Computed values

According to HSE06, V_O–F complex near the a-Al₂O₃/a-InGaZn₄O₇ interface (0.2 Å into the amorphous Al2O3 from interface 1) (remark: one site in one model; a nearby site is lower; a lower state of another sort isn't counted; a lower structure may be missing; not checked against measurements) has a passivation reaction energy (negative if exothermic) exchanging atoms with F2 molecules (Fermi level at mid-gap of amorphous InGaZn4O7) of -3.59 eV and a passivation reaction energy (negative if exothermic) from HF, releasing 1/2 H2 (Fermi level at mid-gap of amorphous InGaZn4O7) of -0.68 eV. According to r²SCAN+rVV10, CH₃F on H-precovered Ru(0001) at one monolayer, H in fcc hollows (coverage 0.99 per nm², intact) has a deformation energy of the surface of 0.00 eV, a deformation energy of the adsorbate of 0.00 eV, an interaction energy of the deformed adsorbate and surface of -0.22 eV, a nonlocal dispersion term of the adsorption energy of -0.15 eV, a zero-point energy change on adsorption of 0.02 eV and a highest harmonic wavenumber of the adsorbate of 3113 cm-1. According to r²SCAN+rVV10, polar orthorhombic (Pca21) Hf0.5Zr0.5O2 with La on 6.25% of the cation sites and compensating vacancies on 1.56% of the O sites ((111) film at +1% biaxial strain, one quasi-random Hf15Zr15La2O63 cell) has a volume per cation site of 34.56 Å³, a mean polar displacement of the anions from their fluorite sites of 0.269 Å and a mean in-plane stress (positive if tensile) of 3.5 GPa. According to LDA, wurtzite AlN in which Hf replaces 4.17% of the cations and C replaces 4.17% of the anions (stress-free, one quasi-random Al46Hf2C2N46 cell) has a static permittivity perpendicular to c (at fixed strain) of 8.51 and a static permittivity along c (at fixed strain) of 11.72. According to HSE06 on r²SCAN geometries, an added Mo atom in a-Si₂N₂O (mean over cells' lowest sites) (remark: not checked against measurements; a learned potential made the glass; the guest binds to a flaw of the glass in some cells) has a transition level above valence band (+3/+2) of 0.21 eV, a transition level above valence band (+2/+1) of 1.37 eV and a transition level above valence band (+1/0) of 2.04 eV. According to rev-vdW-DF2, HI* dissociation to H* and I* on the Ni/Si-terminated NiSi(111) surface (remark: this method missed its lab check; the saddle is mainly another motion than the bond's breaking) has an activation barrier from the adsorbed reactant of 0.06 eV and an energy of the transition state relative to the gas-phase reactant of -0.34 eV. At the scalar-relativistic LDA level, a free pair of neutral boron and calcium atoms (lowest electronic state found, relative to the separate atoms) (remark: not checked against measurements) shows an interaction energy (1.4 Å apart) of 4.308 eV, an interaction energy (1.5 Å apart) of 2.745 eV, an interaction energy (1.6 Å apart) of 1.601 eV, an interaction energy (1.8 Å apart) of -0.271 eV, an interaction energy (2 Å apart) of -1.332 eV and an interaction energy (2.2 Å apart) of -1.695 eV. At the optB88-vdW on rev-vdW-DF2 geometries level, an ordered monolayer of the thiol C10H5F17S (R-SH → RS* + H*, R = 1H,1H,2H,2H-perfluorodecyl, H* on a surface anion) on clean anatase TiO₂(101) surface (remark: not checked against measurements; a small difference, which magnifies errors; at one density or more, protons moved, so the layer isn't quite the equation's product) shows a reaction energy per added molecule (on going from 2.07 to 2.58 per nm², negative if favourable) of -2.4 eV and a reaction energy per added molecule (on going from 2.58 to 3.45 per nm², negative if favourable) of -1.6 eV. According to r²SCAN, ZrO₂ with the monoclinic P21/c structure and dual cation substitution by Y (6.25%) and Nb (6.25%) (clamped to the polar phase's (001) plane at +2% biaxial strain, in its own lowest orientation, one quasi-random Zr28Y2Nb2O64 cell) (remark: not checked against measurements) has a mean static permittivity (at fixed strain) of 20.9, a static permittivity normal to the film (at fixed strain, with its long axis in the film's plane and its twofold axis in the film's plane) of 23.8, a mean optical permittivity of 4.87, a lowest principal static permittivity (at fixed strain) of 17.2, a middle principal static permittivity (at fixed strain) of 21.5 and a highest principal static permittivity (at fixed strain) of 24.0. At the scalar-relativistic Hartree-Fock level, an isolated pair of neutral V and Pb atoms (lowest electronic state found, relative to the separate atoms) (remark: not checked against measurements; lacks spin-orbit coupling, which matters here) shows an interaction energy (1.6 Å apart) of 20.38 eV, an interaction energy (1.8 Å apart) of 9.632 eV, an interaction energy (2 Å apart) of 4.527 eV, an interaction energy (2.2 Å apart) of 1.703 eV and an interaction energy (2.4 Å apart) of 0.221 eV. At the HSE06 on r²SCAN+rVV10 geometries level, P42/nmc Hf₀.₅Zr₀.₅O₂ containing 6.25 cation% Ge and non-compensating O vacancies on 1.56% of the O sublattice (stress-free, one quasi-random Hf15Zr15Ge2O63 cell) (remark: not checked against measurements; the tetragonal cell is distorted, and is tetragonal only on average) shows a theoretical band gap (counting any defect levels) of 3.98 eV. At the HSE06 level, substrate-free 1L 2H-MoS₂ containing an intralayer Pt interstitial (remark: the same atoms are lower as another defect; a charge is only barely stable; such values missed their lab check) shows a transition level above valence band (+2/+1) of 0.02 eV, a transition level below conduction band (+2/+1) of 2.20 eV and a transition level relative to the vacuum level (+2/+1) of -6.35 eV.